Compound & Space group & Method & Result & measured \\
\hline
KLiPuCl5 & C2/c & r²SCAN+rVV10 & energy of formation -2.32 eV per atom & - \\
MoPaBi2O8 & Cmmm & r2SCAN & electrons per atom (filled shells, Bi 6s) 1.8; band centre from the valence band top (filled shells, Bi 6s) -9.23 eV; electrons per atom (filled shells, Bi 6p) 1.2; band centre from the valence band top (filled shells, Bi 6p) -5.27 eV; electrons per atom (filled shells, Pa 6d) 1.5; band centre from the valence band top (filled shells, Pa 6d) -4.89 eV & - \\
AuCoBa2N & P4/mmm & r2SCAN & theoretical band gap 0.00 eV & - \\
Ga4Fe3Sc2 & Fmmm & r2SCAN & nearest neighbours (Fe–Fe) 2.52 Å; nearest neighbours (Fe–Ga) 2.54 Å; nearest neighbours (Sc–Ga) 2.93 Å & - \\
Tl2Ge2S5 & C2/c & HSE06 & theoretical band gap 2.77 eV & Tl2Ge2S5 (phase not stated): band gap = 2.6 eV \\
Ti3O & P-31c & r2SCAN & plasma frequency 1.51 eV; rms Fermi velocity 1.43 ×10⁵ m/s; resistivity times mean free path 36.1 ×10⁻¹⁶ Ω m²; lowest plasma frequency 1.18 eV; highest plasma frequency 2.01 eV; resistivity times mean free path along best axis 22.8 ×10⁻¹⁶ Ω m² & - \\
ZrCrSr2O6 & I4/m & r²SCAN+U & Neel temperature 45 K; mean field temperature 59 K; Curie Weiss temperature -63 K; magnon bandwidth 16 meV; fastest magnon speed 9.3 km/s; slowest magnon speed 6.4 km/s & - \\
NiNb3C & Cmcm & r2SCAN & shear modulus 95.3 GPa; Young's modulus 251 GPa; Poisson ratio 0.31; density 8.20 g/cm³; hydrostatic bulk modulus 224 GPa; universal anisotropy index 0.27 & - \\
Co3NiAs3S5 & R3 & r2SCAN & site moments (Ni) 0.43 μB; site moments (Co) 0.64 μB; site moments (As) -0.05 μB & - \\
SrP2O6 & P2_1/c & r²SCAN shifted to the HSE06 gap & onset of direct absorption at 1 per μm 8.10 eV; theoretical onset above band gap 0.57 eV; onset of direct absorption at 10 per μm 9.35 eV; direct absorption at 589 nm 0.00 per μm; efficiency of an ideal solar cell 0.5 μm thick by direct absorption 0.0 % & - \\
HfSi2O6 & C2/c & r2SCAN & shear modulus 61.9 GPa; Young's modulus 155 GPa; Poisson ratio 0.26; density 4.82 g/cm³; hydrostatic bulk modulus 105 GPa; universal anisotropy index 0.49 & - \\
Sc4Cu2Ga5 & P2/m & r2SCAN & resistivity times mean free path along worst axis 18.1 ×10⁻¹⁶ Ω m² & - \\
InRuY2C & P4/mmm & r2SCAN & interband ε2 (3 eV) 12; interband ε2 (5 eV) 6.0 & - \\
CaLa8S12 & Cc & r2SCAN & states at the Fermi level 0.69 per eV per atom & - \\
Ga2V5Nb & Pbam & r2SCAN & net moment 0.07 μB per atom & - \\
K2CuP4O12 & Cc & r²SCAN+U & mean Bader basin volume (K) 19.7 Å³; mean Bader basin volume (Cu) 9.7 Å³; mean Bader basin volume (P) 2.9 Å³; mean Bader basin volume (O) 16.1 Å³ & - \\
Pd2NiK3O6 & C2/m & HSE06 & theoretical band gap 0.71 eV & - \\
CrSn2V3P6O24 & P1 & r²SCAN+U & bulk modulus 55 GPa & - \\
Sn2Pt7Sr3 & R-3m & r2SCAN & volume 20.6 Å³ per atom & - \\
hcp Xe & P6_3/mmc & HSE06 & theoretical band gap 7.40 eV & Xe (solid): band gap = 9.3 eV (direct) \\
Ti2CrTe6 & P-3m1 & r²SCAN+rVV10 & mean Bader basin volume (Cr) 11.8 Å³; mean Bader basin volume (Ti) 11.0 Å³; mean Bader basin volume (Te) 34.6 Å³ & - \\
Co2TaY2 & Immm & r2SCAN & shear modulus 30.6 GPa; Young's modulus 83.1 GPa; Poisson ratio 0.36; density 8.16 g/cm³; hydrostatic bulk modulus 96.6 GPa; universal anisotropy index 2.3 & - \\
PuPbO4 & Pbcm & HSE06 & theoretical least direct gap 2.02 eV & - \\
InCaN & P4/nmm & r2SCAN & shear modulus 49.2 GPa; Young's modulus 122 GPa; Poisson ratio 0.24; density 5.12 g/cm³; hydrostatic bulk modulus 75.3 GPa; universal anisotropy index 0.27 & - \\
Cu2Rb3Cl7 & Ccce & r²SCAN+rVV10 & bulk modulus 23 GPa & - \\
Mo2NbTe4Se2 & R3m & HSE06 & theoretical band gap 0.00 eV & - \\
InNiSm & P-62m & r2SCAN & mean Bader charge (Sm) 1.38 e; mean Bader charge (Ni) -1.02 e; mean Bader charge (In) -0.36 e & - \\
Ba2FeWO6 & Immm & r²SCAN+U & density 7.45 g/cm³ & - \\
VTiGe & I4/mmm & r2SCAN & bulk modulus 144 GPa & - \\
Na6H5Cl & C2/m & r²SCAN with spin–orbit coupling & valence spin splitting 0.00 meV; valence spin splitting coefficient α 0.00 eV Å; conduction spin splitting 0.00 meV; conduction spin splitting coefficient α 0.00 eV Å & - \\
ZnPt9Fe2 & P4/mmm & r2SCAN & mean Bader charge (Fe) 1.06 e; mean Bader charge (Pt) -0.32 e; mean Bader charge (Zn) 0.79 e & - \\
Ga4Rh5Y2 & Fmmm & r2SCAN & permittivity at 633 nm (ε1) -3.6; permittivity at 633 nm (ε2) 18 & - \\